DFT results

Formula  Space group  System  Method  Remark  Result
ordered AlSb₀.₇₅As₀.₂₅  P4̄3m  ruthenium substitutional on aluminum (Ru_Al), ordered alloy  r2SCAN+rVV10  this charge state isn't settled  Bader charge on Ru for defect charge state q = -1 -0.21 e
aqueous HF plus H₃O⁺ etching step breaking the Si-O bond of SiH(CH₃)₂-OSiH₃ (silylated oxide or low-k film cluster model)  -  adduct-free direct pathway, 1 M etchant as a preformed complex, 3 added explicit waters  ωB97M-V/C-PCM//B3LYP-D4  this method missed its lab check  ΔG‡ at 25 °C (maximum rise in G from the reactants or any prior minimum) 90.8 kJ/mol; log10(k_Eyring/s⁻¹) per bond at 25 °C with 1 mol/L pre-associated etchant -3.1
S occupying Ir sites at the coincidence-lattice interface of IrAl(110) against Ta-terminated TaN(0001) (WC structure)  -  A = 1.14 nm² per solute, coincidence lattice of 9:16 surface meshes, azimuthal rotation 5.9°, TaN strained by -0.4% and -4.2%  PBEsol  not checked against measurements; an idealized interface, with no sites tried inside the TaN  ΔE_seg for the lowest-energy segregation site, bulk IrAl substitutional reference (negative = attractive) -1.91 eV
anatase TiO₂(001) hydroxylated to 4.7 terminal OH groups/nm²  -  O atom (bonded to O and 3 Ti of the surface) of adsorbed atomic O, coverage = 0.78/nm2  r2SCAN on r2SCAN+rVV10 geometries  the real surface's full reconstruction is left out; a bond of the surface opens; less sure, as electrons probably drifted into a level that the hole pulls down  final-state partial charge on O from Bader analysis, including the charge of the core hole -0.41 e; number of electrons gained by the adsorbate on core-hole formation from Bader analysis, which overestimates the charge transfer 0.75
Si-Ge bond breaking by OH⁻(aq) in SiGe modeled as a SiF₃-Ge(GeH₃)₃ cluster  -  3 additional explicit H₂O, etchant at 1 mol L⁻¹, associative reaction path  LC-ωPBE-D3(BJ)/SMD//B3LYP-D4  this method missed its lab check; in ωB97M-V/SMD it lies below a neighboring minimum, so is no barrier from that side  Gibbs free energy of TS5 (H transfer) relative to the separated reactants at 25 °C -33.9 kJ/mol
monoclinic (P21/c) ZrO2 with Ho on 18.8% of the cation sites and compensating vacancies on 4.69% of the O sites  -  stress-free, one quasi-random Zr26Ho6O61 cell  HSE06 on r2SCAN+rVV10 geometries  not checked against measurements; 4f levels left out  calculated bandgap (counting any defect levels) 5.14 eV
NbSi₂  P6₂22  freestanding (0001) thin film (t = 1.76 nm), at 300 K, for charge transport in the [101̄0] direction in a slab of 8 atomic planes  PBEsol on rescaled r2SCAN geometries  not checked against measurements  conductance per unit width in the ballistic limit (Fermi energy shifted by -0.2 eV) 8.87 G₀/nm; conductance per unit width in the ballistic limit (Fermi energy shifted by -0.1 eV) 8.80 G₀/nm; conductance per unit width in the ballistic limit (Fermi energy shifted by +0.1 eV) 9.31 G₀/nm; conductance per unit width in the ballistic limit (Fermi energy shifted by +0.2 eV) 9.20 G₀/nm
a-GeSe₂  -  one Ne atom, at the minimum-energy site of one simulation cell, centre 3.64 Å from the closest atom of the guest-free glass, closest contact Ne···Se = 3.65 Å  rev-vdW-DF2 on r2SCAN+rVV10 geometries  not checked against measurements; a learned potential made the glass  binding energy of the dissolved species in the host (free gas as zero, negative if bound) -0.10 eV
reactant complex of the gas-phase oxidative addition Ir(Me-amd)(CO) + SiH2Cl2 → Ir(Me-amd)(SiH2Cl)Cl(CO)  -  singlet; Me-amd: N,N'-dimethylacetamidinate  r2SCAN-D4//ωB97X-D3(BJ)  not checked against measurements  ΔH(298 K) relative to separated reactants -19.0 kJ/mol
TiAl₂  Cmmm  interstitial carbon complexed with a titanium monovacancy (Cᵢ–V_Ti), in the setting with a < b  RPBE + defect scattering theory  not checked against measurements  Δρ0,avg/c in the dilute limit 49.9 μΩ cm per at.%
gaseous ScCl3(thf)  -  name: trichloro(tetrahydrofuran)scandium  ωB97M-V without VV10//ωB97X-D3(BJ)  -  dipole moment 7.23 D
amorphous In-Ga-Zn oxide (In:Ga:Zn = 2:3:1)  -  Ga atom (with a share of the trapped electrons; neighbours O at 1.82, 1.88 and 1.94 Å; nearest metal Zn at 2.45 Å; 1.28 Å from the defect) at an O vacancy (charge 0; the missing O was bonded to 1 In, 1 Ga and 2 Zn; nearest metals Ga at 1.3 Å, Zn at 1.8 Å, Zn at 1.9 Å, In at 2.4 Å and In at 3.3 Å)  HSE06 on r2SCAN geometries  such values missed their lab check; a learned potential made the glass  ⁷¹Ga quadrupole coupling C_Q (eQV_zz/h) 21.4 MHz; electric field gradient asymmetry parameter 0.50
sinoite (Si₂N₂O)  -  aluminum substitutional on silicon complexed with a phosphorus substitutional on silicon (Al_Si–P_Si), charge -1, spin 1/2, about C1 symmetry, nucleus: O with 1 P at 1.61 Å and 1 Al at 1.78 Å, 1.61 Å from the atom with the most spin  r2SCAN on HSE06 geometries  this charge is never the stable one  ¹⁷O quadrupole coupling constant -4.64 MHz; spin-up minus spin-down electron count in the atom's Voronoi cell 0.186 electrons
beta-Ga₂O₃  -  lithium substitutional on gallium complexed with a sulfur substitutional on oxygen (Li_Ga–S_O), charge +2, at a 6-fold site of Ga and a 4-fold site of O, C1 but nearly Cs symmetry, local vibrational mode: the 2nd highest of 2, an asymmetric O-S-O stretch  r²SCAN  -  mode kinetic energy fraction on the defect S 0.31; fraction of the mode's kinetic energy on an O atom 1.59 Å from the defect's S (larger fraction of 2 such atoms) 0.30; proportion of the vibrational mode's kinetic energy carried by an O neighbour 1.59 Å away from the S of the defect (lesser share of 2 such neighbours) 0.25
Si0.5Ge0.5(100)-(2×1), with one H on each dimer atom  -  etch step F2(g) → F (on a further Ge and a further Si) + F (on the site's own Si), with the surface's Ge-Si parted (the first reaction of F2 near the Si-Ge dimer bond of (*GeH)(*Si)2SiH), at a site with one Si that starts bonded to H at 1.49, Si at 2.35, Si at 2.36 and Ge at 2.46 Å, 1.22 nm² cell  r2SCAN+rVV10  its k-points omit Γ, so the gap may be too wide; one random arrangement of the alloy  energy of the highest occupied state of the initial slab, referenced to vacuum -5.06 eV; slab LUMO energy vs. vacuum before the reaction step -3.38 eV
amorphous phase of In-Ga-Zn-O with 1:3:6 cation stoichiometry  -  O atom (bonded to 1 Ga and 2 Zn at 1.83 to 1.97 Å) (the higher in coupling of 2 such), pristine, quenched model 8  HSE06 on r2SCAN geometries  such values missed their lab check; a learned potential made the glass  nuclear quadrupole coupling constant C_Q of ¹⁷O 4.44 MHz